Ca₂Cu₃Zn (space group Fmmm, No. 69), substitutional La impurity at the Ca site (LaCa) (next to 10 Cu and 2 Zn), on 1 of 12 sublattice sites; r²SCAN; electronic DOS in a window of about ±0.4 eV centered on the Fermi energy: 0.477 states/eV per atom
(100)-oriented AgCu₉ surface (space group C2/m, No. 12), d_slab = 8.1 Å; r²SCAN; surface energy σ: 1.80 J m-2
(010)-oriented HgZn₄S₂Te₃ surface (space group Cm, No. 8), d_slab = 8.3 Å; HSE; average distance from each atom to its closest neighbor: 2.427 Å; film thickness (nucleus to nucleus): 7.274 Å; shortest nearest-neighbor distance: 2.281 Å
LaAu10Ag2 (space group P-1), Ni substituting for Au (site 5 of 6), 1 in 20; r²SCAN; substitution energy E_sub: 0.91 eV